First-principles data

Calculations on the gas-phase dissociative electron attachment e⁻ + Zr(MeCp)Me(OMe) → Zr(MeCp)(OMe) + CH3⁻ with ωB97M-V//ωB97X-D3(BJ) (remark: not checked against measurements) yield an E_th (thermochemical, 0 K) of 3.04 eV.
Calculations on CF3C2H4SH adsorbed on amorphous Si3N4 with 4.3 NH2 and 4.3 NH per nm² (1.16 nm² cell) with transition-state theory on ωB97M-V//r2SCAN+rVV10 (remark: not checked against measurements; one patch of a glass that a learned potential made; the slab has a lower form) yield an Arrhenius E_des for intact molecular desorption at 250 °C of 0.68 eV, a log10[k_des,mol (s⁻¹)] at 150 °C of 9.5, a log10[k_des,mol (s⁻¹)] at 250 °C of 11.0, a log10[k_des,mol (s⁻¹)] at 350 °C of 12.1 and a log10[k_des,mol (s⁻¹)] at 450 °C of 12.8.
With r2SCAN+rVV10, we obtain for a C atom (bonded to 3 H and N) of intact adsorbed MeNHNH2 on bare Cu(111) (coverage 1.14 per nm²) a length of the shortest carbon–hydrogen bond of 1.09 Å, a longest C-H bond distance of 1.10 Å, a d(C–N) of 1.46 Å and a vertical offset Δz from the highest non-H atom of the pre-adsorption surface of 3.2 Å.
With PBEsol ΔSCF on r2SCAN+rVV10 geometries, we obtain for an O atom (in a molecule with no bond to the surface; bonded to H and O; accepting an H bond from O, donating an H bond to O) of intact adsorbed H2O2 on low-cristobalite SiO2 (101) facet terminated by single silanols at 4.9/nm² (surface coverage 0.61 nm⁻²) (remark: not checked against measurements; less sure, as electrons probably drifted into a level that the hole pulls down) an O 1s BE shift (ref. O bound to H and O in H2O2 gas) of -0.62 eV.